Calculated properties

Calculations on the reaction Rh(EtCp)(chd)* → Rh(cyclo[CH2CHCHCHCHCH])(EtCp)* + H* on Rh(111) (chd: 1,3-cyclohexadiene) with harmonic transition-state theory on r²SCAN+rVV10//rev-vdW-DF2 (remark: the same calculation in rev-vdW-DF2 missed its lab check on barriers; an adsorbate's ring lies on the surface, and has nearly left its metal; the slab's lower magnetic state isn't used) yield a log10(k_rev/s⁻¹) at 300 °C, per site at unit coverages of -16.3.
With HSE06 on r²SCAN+rVV10 geometries, we obtain for vacancy-compensated Ho-doped Pca2₁ Hf0.5Zr0.5O2, Ho on 6.25% of cation sites and vacancies on 1.56% of O sites (zero stress, one Hf15Zr15Ho2O63 special quasirandom structure (SQS)) (remark: not checked against measurements; 4f levels left out) a theoretical bandgap (counting any defect levels) of 4.88 eV.
Calculations on a C atom (bonded to H, 2 C and Ir; one of 5 alike) of intact adsorbed (1,5-cyclooctadiene)(ethylcyclopentadienyl)iridium on clean (111) surface of iridium (adsorbed at a surface density of 0.63 × 10¹⁴ per cm²) with r²SCAN ΔSCF on r²SCAN+rVV10 geometries (remark: not checked against measurements; partly dissociated, with a bond stretched by over 18%) yield a core-level C 1s binding-energy shift (relative to C bonded to H, 2 C and Ir in gaseous Ir(EtCp)(cod), a mean over 5 such atoms, after adding the adsorbate-free surface's work function) of -0.51 eV, an initial-state part of the C 1s shift (relative to C bonded to H, 2 C and Ir in gaseous Ir(EtCp)(cod), a mean over 5 such atoms, after adding the adsorbate-free surface's work function) of 1.88 eV and a final-state (screening) part of the C 1s shift (relative to C bonded to H, 2 C and Ir in gaseous Ir(EtCp)(cod), a mean over 5 such atoms, after adding the adsorbate-free surface's work function) of -2.39 eV.
Calculations on the gas-phase ligand-exchange reaction PtH(CH3)(CO)2 + BH3 → PtH2(CO)2 + BH2CH3 with r²SCAN-D4//ωB97X-D3(BJ) (remark: not checked against measurements) yield a H(products) − H(reactants) at 298 K of -66.3 kJ mol⁻¹.
Calculations on a complex of a N dopant on an O site and a Cl dopant on an O site in monoclinic O2Zr (space group P21/c) (charge -1, spin 1/2, on the O site with 4 Zr at a mean 2.21 Å and the O site with 3 Zr at a mean 2.09 Å, about C1 symmetry, nucleus: Zr with 7 O at 2.06 to 2.28 Å, 3.11 Å from the atom with the most spin) with PBEsol on HSE06 geometries (remark: hardly checked against measurements for such a metal; much of the isotropic part may be the PAW potential's error; the isotropic part is numerically unsure by about 3 MHz; the orbital term is left out, and may be large; the isotropic part lacks core polarization) yield an isotropic ⁹¹Zr HFCC of 20.2 MHz.
With r²SCAN-D4/SMD//B3LYP-D4, we obtain for the Al–O bond-breaking reaction of the Al2O3 model cluster Al(OH)2(H2O)-OAl(OH)2(H2O) with HO2⁻ (O–O bond retained) in water (extra explicit waters: 3, etchant: 1 M, path: new group binds to the metal first) (remark: this method missed its lab check; includes the metal's uptake of water; the metal may hold too few waters; forms with a further bridge, which can be much lower, were left out) a relative Gibbs energy of intermediate 1 (bond intact, new group other than H2O on the metal center, 25 °C, separated reactants = 0) of -39.6 kJ mol⁻¹.
Calculations on an H atom (of a hydroxyl; nearest O at 0.969 and 2.11 Å; its O has Zn at 2.04 Å (which has 4 O), In at 2.25 Å (6 O), In at 2.37 Å (6 O)) at interstitial H (charge +1; as a hydroxyl; nearest metals Zn at 2.3 Å, Zn at 2.3 Å, In at 2.5 Å, In at 2.6 Å and In at 2.7 Å) in amorphous In-Zn oxide (In:Zn = 5:1) with LAK on r²SCAN geometries (remark: such values missed their lab check, which had only other elements; a learned potential made the glass) yield a NQCC C_Q for ²H of 0.288 MHz and an asymmetry parameter η of the electric field gradient tensor of 0.05.
With DFT (LDA), we obtain for an α-In2Se3-type AlInTe3 monolayer ordered Te-Al-Te-In-Te upward (vs. polar structure (tetrahedral metal below), AbCaB phase with octahedral metals and centred middle anion, lattice fixed to that of the polar structure) (remark: not checked against measurements; the gap closes away from the polar form, so it's sensitive to the k-mesh) an energy relative to the polar phase of 114.60 meV per 5-atom cell.
Calculations on a Zn atom (bonded to 5 O; to 4 O without the defect; 4.00 Å from the defect) at an O vacancy with one H 3.1 Å away (charge -1; as H on metal; the missing O was bonded to 1 In, 1 Ga and 2 Zn; the metals nearest to the vacant site are In at 1.7 Å, In at 2.1 Å, Zn at 2.2 Å, Ga at 2.7 Å and Zn at 3.2 Å) in amorphous 1:1:2 indium-gallium-zinc oxide with LAK on r²SCAN geometries (remark: such values missed their lab check; a learned potential made the glass; metals trap two of the electrons, and in HSE06 such forms are almost never as stable as charge +1; includes a lasting rearrangement of the glass) yield an electric quadrupole interaction constant C_Q(⁶⁷Zn) of 34.4 MHz.
With r²SCAN ΔSCF on r²SCAN+rVV10 geometries, we obtain for a C atom (bonded to H and 2 C; one of 4 alike) of intact adsorbed ZrCp(NMe2)3 on CoSi2(111) (bare, Si-Co-Si termination) (adsorbed at a surface density of 0.91 × 10¹⁴ per cm²) (remark: its lab check passed, but had no case like this; partly dissociated, with a bond stretched by over 18%; the hole is probably overscreened in this small cell; a charge-transfer final state, so the main line may lie higher) a BE(C 1s) relative to the Fermi edge with single-line experimental calibration of 283.86 eV.
Calculations on a surface O atom (bonded to H and Si; donating an H bond to N; 1.2 Å below the adsorbate-free surface's top heavy atom) beside reacted NH3 (split into CH5N (with CH3 from the slab, with no bond to the surface) and H (on O)) on α-cristobalite SiO2(101) with 4.9 OCH3 per nm² (coverage 0.61 per nm²) with HSE06 ΔSCF on r²SCAN+rVV10 geometries (remark: its lab check passed, but had no case like this; other products may be lower) yield an EB(O 1s) (adsorbate-free surface E_vac = 0, calibrated to one experimental line) of 536.00 eV and an O 1s relative binding energy (substrate line set to zero) of -0.80 eV.
Calculations on Ni(CO)4/NiAl(110) with mixed Al/Ni termination with rev-vdW-DF2 yield a net charge of the adsorbed species by Bader analysis of -0.86 e and an adsorption-induced work function change at a coverage of one adsorbate per 0.94 nm² of 0.26 eV.
Calculations on an In atom (with a share of the trapped electrons; neighbours O at 2.12, 2.15 and 2.21 Å; nearest metal In at 2.99 Å; 1.71 Å from the defect) at an O vacancy with one H 4.0 Å away (charge -1; as H on metal; the missing O was bonded to 4 In; the metals nearest to the vacant site are In at 1.7 Å, In at 1.9 Å, In at 2.0 Å, Zn at 3.7 Å and Ga at 3.8 Å) in amorphous 4:1:1 indium-gallium-zinc oxide with LAK on r²SCAN geometries (remark: such values missed their lab check, which had only other elements; a learned potential made the glass; metals trap two of the electrons, and in HSE06 such forms are almost never as stable as charge +1) yield a ¹¹⁵In nuclear quadrupole coupling constant (C_Q) of -294 MHz and an asymmetry parameter η of the electric field gradient tensor of 0.57.
Calculations on the reaction Si-Si + H2S → Si-SH + H-Si of one molecule with one Si-Si bond in a-Si:H with C_H = 10 at.% (simulation cell: H12Si108) (site-averaged over 3 representative bonds) with rev-vdW-DF2 on r²SCAN+rVV10 geometries (remark: barely checked against measurements; a learned potential made the glass; probably about 0.2 eV too low, to judge by coupled cluster on molecules; many such bonds gave no path; at some sites the attacked bond doesn't fully break; at some sites it includes the molecule's move from another atom, where it may react more easily) yield an E_act with respect to the molecule's most favorable state next to the bond of 0.95 eV.
Calculations on the reaction Hf(OH)3* + Cl* → Hf vacancy + HfCl(OH)3(g) at a top Hf atom (originally bonded to 4 O and 3 Cl) on chlorinated monoclinic HfO2(-111), with 9.2 Cl per nm² (1.31 nm² cell) with HSE06-D3(BJ)//r²SCAN+rVV10 (remark: not checked against measurements; a state may be metastable; includes the strain of a crowded layer; may include a rearrangement of the surface) yield an etch product desorption energy of 3.84 eV.
With r²SCAN ΔSCF on r²SCAN+rVV10 geometries, we obtain for an N atom (in C4H12InN2; bonded to 2 C and In, and to Zn of the surface) of the adsorbed product of the step O-H* + In(NMe2)3 → O-In(NMe2)2* + HNMe2 on hydroxylated wurtzite ZnO(0001), with 5.6 bridging OH per nm² (coverage 0.92 per nm²) (remark: not checked against measurements; the slab has an unscreened polarization field; the product may have lower forms) a core-level N 1s binding-energy shift (relative to N bonded to 2 C and In in gaseous In(NMe2)3) of -1.93 eV, an initial-state part of the N 1s shift (relative to N bonded to 2 C and In in gaseous In(NMe2)3) of -0.84 eV and a final-state (screening) part of the N 1s shift (relative to N bonded to 2 C and In in gaseous In(NMe2)3) of -1.09 eV.
With PBE0-D3(BJ)//ωB97X-D3(BJ), we obtain for the gas-phase dissociative electron attachment e⁻ + VCl3(OSiMe3) → VCl3 + OSiMe3⁻ (remark: not checked against measurements) a thermodynamic threshold energy at 0 K of 1.18 eV.
With rev-vdW-DF2, we obtain for the band of the rock of CH3 bonded to Si (mixed with the antisymmetric Si-C stretch of CH3 bonded to Si; the 4th highest in wavenumber of 4 such; 2 modes per cell) at the reacting site after the step SiMe3(NMe2) → SiMe3* + NMe2* on adsorbate-free InP(110) (1.5 nm² surface cell) (remark: not checked against measurements; the product may have lower forms) an IR intensity per cell with the field normal to the surface of 0.5 km/mol.
Calculations on the gas-phase dissociative ionization e⁻ + SbCl2(OtBu) → SbCl2⁺ + OtBu + 2 e⁻ with CCSD(T)//ωB97X-D3(BJ) (remark: not checked against measurements) yield a thermodynamic threshold energy at 0 K of 11.54 eV.
Calculations on a neutral Pb atom on Si's site in clean Si(001)-2×1, strained by −1.5% in its plane (2.29 nm² cell) with HSE06-D3(BJ)//r²SCAN+rVV10 (remark: r2SCAN+rVV10 missed its lab check) yield a layer-9-to-layer-6 segregation energy, negative values favour segregation of -0.03 eV.
Calculations on Sb-doped diamond (Fd-3m) with [Sb] = 5.5×10²¹ cm⁻³ (3.12 at.% on C sites) (regularly spaced neutral dopants, constrained to the pristine r2SCAN cell, no SO coupling) with HSE06 on r²SCAN geometries (remark: not checked against measurements) yield an energy of the lowest VBM-derived level in the doped crystal relative to the undoped VBM of -2.014 eV, a spectral weight of the lowest VBM-derived level of 12 %, an energy shift upon doping of the second-lowest component of the split valence band maximum of 0.270 eV and a share of the valence-band-edge spectral weight in the second-lowest split level of 81 %.
With DFT (r2SCAN), we obtain for Cu diffusion along the coincidence interface of Ru(0001) with Ti(0001) (matched at 16:13 surface cells, rotated by 13.9°, Ti strained by 2.2% and 2.2%) (remark: this method missed its lab check; an idealized interface; metastable, as the host can rebuild around the defect) a total activation energy for diffusion along [2-1-10] of 1.91 eV, a total activation energy for diffusion along [01-10] of 1.91 eV, a minimum activation energy over directions, referenced to bulk diffusion of -2.84 eV and an Ea,gb(min) − Ea,bulk + ΔE_seg of -3.44 eV.
Calculations on substitutional Zr on the Si site near the interface of orthorhombic Hf0.5Zr0.5O2(100) on amorphous SiO2 (interface 1, depth 1.1 Å into a-SiO2, 4 oxygen neighbors) with hybrid DFT (HSE06) (remark: one site in one model; involves a charge at which the stack's own anions bond to each other; this method missed its lab check) yield a defect effective U parameter centered on charge state +1 of -1.15 eV.
With HSE06 on r²SCAN geometries, we obtain for an O atom (bonded to 1 In and 3 Zn; 3.14 Å from the defect) at an O vacancy with one H 3.6 Å away (charge -1; as H on metal; the missing O was bonded to 1 In and 3 Zn; the metals nearest to the vacant site are In at 2.0 Å, Zn at 2.1 Å, In at 2.4 Å, In at 2.6 Å and Zn at 3.1 Å) in amorphous In-Zn mixed oxide with a molar In-to-Zn ratio of 1:1 (remark: such values missed their lab check; a learned potential made the glass; it may ionize in a larger cell; metals trap two of the electrons, and in HSE06 such forms are almost never as stable as charge +1) a ¹⁷O quadrupole coupling constant (C_Q) of -3.17 MHz.
Calculations on the reaction MoF6* + B* → MoF5* + BF* on Mo(110) precovered with 23.2 B per nm² (supercell area of 1.12 nm²) with optB88-vdW//rev-vdW-DF2 (remark: the same calculation in rev-vdW-DF2 missed its lab check on clean surfaces' barriers; the path's real top is probably higher; only an estimate, as no saddle converged) yield a ΔE‡ from the separately adsorbed reactants of 0.28 eV.
Calculations on a Be dopant on a Cd site in zinc-blende CdS with hybrid DFT (HSE06) (remark: a charge may not be stable) yield a (2+/0) charge transition level above the VBM of 0.05 eV and a (2+/0) charge transition level below the CBM of 2.06 eV.
With ωB97X-D3(BJ), we obtain for the first-order saddle point along the gas-phase silylation pathway from VCl4 + SiH2Cl2 to V(SiHCl2)Cl3 + HCl (doublet PES) (remark: spin-contaminated) an interatomic distance R(H-Cl) of the incipient bond of 1.43 Å and a Mayer bond order between the bond-forming H and Cl atoms of 0.56.
With DFT (r2SCAN), we obtain for a Ca dopant on an Al site in Al2Cu (space group I4/mcm) (remark: not checked against measurements) a dissolution energy of Ca with elemental bulk Ca and Al as reference states of 0.20 eV.
Calculations on interstitial Ag in GaAl7N8 (space group Cm) (an ordered alloy, in the growth that favours it most, with chemical potentials relative to the elements of 0 eV for Ag) with r²SCAN with HSE06 band edges (remark: a lower state may be missing; an unsure finite-size correction; not checked against measurements) yield a formation energy in the +3 charge state with the Fermi level at the valence band maximum of 4.52 eV and a formation energy in the +2 charge state with the Fermi level at the valence band maximum of 4.37 eV.
Calculations on [Mn(HNO3)(OH)(H2O)4]2+ (solvent: water) (octahedral, quintet, ligand bound by 1 O, protonated at O; ligand, in any protonation state: nitrate) with ωB97M-V/SMD//B3LYP-D4 with no outer waters yield a HOMO eigenvalue of -11.327 eV, an ε_LUMO (orbital may be diffuse) of -2.125 eV, a continuum-model energy of solvation of -1003.8 kJ mol⁻¹ and a dipole moment μ about the centre of mass of 19.47 D.
Calculations on the reaction SiH2I2* → SiH2I* + I* on Si-terminated PtSi(011) (axes b < a < c) precovered with 3.8 CH3 per nm² (supercell area of 1.58 nm²) with rev-vdW-DF2 (remark: this method missed its lab check on clean surfaces' barriers) yield a forward activation barrier from the adsorbed reactant of 0.12 eV, an activation energy of the reverse reaction from the separately adsorbed products of 1.70 eV and a TS energy vs. gas-phase reactant of -0.46 eV.
Calculations on a Zn atom (bonded to 4 O; 3.79 Å from the defect) at interstitial H (charge -1; as a hydroxyl; nearest metals Zn at 2.4 Å, Zn at 2.4 Å, Zn at 2.4 Å, Zn at 2.7 Å and Ga at 2.9 Å) in amorphous Ga-Zn mixed oxide with a molar Ga-to-Zn ratio of 1:2 with HSE06 on r²SCAN geometries (remark: such values missed their lab check; a learned potential made the glass; it may ionize in a larger cell; metals trap two of the electrons, and in HSE06 such forms are almost never as stable as charge +1; includes a lasting rearrangement of the glass) yield an electric quadrupole interaction constant C_Q(⁶⁷Zn) of -10.8 MHz.